{"formula": "alpha-quartz silicon dioxide", "sg": "P3₂21, #154", "case": "C replacing O, charge 0, spin 1, about C1 symmetry, nucleus: O with 2 Si at 1.61 to 1.62 Å, 2.73 Å from the atom with the most spin", "xc": "r2SCAN on HSE06 geometries", "remark": "in a test radical the isotropic part was over 25% off the all-electron value", "isotropic ¹⁷O hyperfine coupling a [MHz]": -13.4, "axial ¹⁷O hyperfine coupling b (A∥ = a + 2b) [MHz]": -2.39}
{"formula": "monoclinic HfO2", "sg": "P21/c", "case": "C on O's site next to interstitial H, charge 0, spin 1/2, on the O site with 3 Hf at a mean 2.08 Å, about C1 symmetry, nucleus: O with 3 Hf at 2.05 to 2.13 Å, 2.86 Å from the atom with the most spin", "xc": "DD-PBE0 on HSE06 geometries", "remark": "this charge is never the stable one", "isotropic ¹⁷O hyperfine coupling a [MHz]": -11.8, "axial ¹⁷O hyperfine coupling b (A∥ = a + 2b) [MHz]": -5.07, "quadrupole coupling eQVzz/h of ¹⁷O [MHz]": -0.75, "net spin on the atom (in its Voronoi cell) [electrons]": 0.035}
{"formula": "alpha-aluminum oxide", "sg": "R3̄c, #167", "case": "defect pair of an O vacancy defect and the H interstitial, charge 0, spin 1/2, about C1 symmetry, nucleus: O with 4 Al at 1.82 to 2.00 Å, 4.52 Å from the atom with the most spin", "xc": "HSE06 hybrid DFT", "remark": "this charge is never the stable one", "isotropic ¹⁷O hyperfine coupling a [MHz]": -43.2, "axial ¹⁷O hyperfine coupling b (A∥ = a + 2b) [MHz]": -4.17, "quadrupole coupling eQVzz/h of ¹⁷O [MHz]": 2.10, "field-gradient asymmetry η": 0.29, "net spin on the atom (in its Voronoi cell) [electrons]": 0.029, "net s spin on the atom (in its PAW sphere) [electrons]": 0.005}
{"formula": "wurtzite ZnO", "sg": "P63mc", "case": "Au on Zn's site, charge 0, spin 1/2, about Cs symmetry, nucleus: O with 4 Zn at 1.98 Å, 3.23 Å from the atom with the most spin", "xc": "DD-PBE0 on HSE06 geometries", "remark": "rough, as it's sensitive to the k-mesh", "isotropic ¹⁷O hyperfine coupling a [MHz]": -5.91, "axial ¹⁷O hyperfine coupling b (A∥ = a + 2b) [MHz]": -1.36}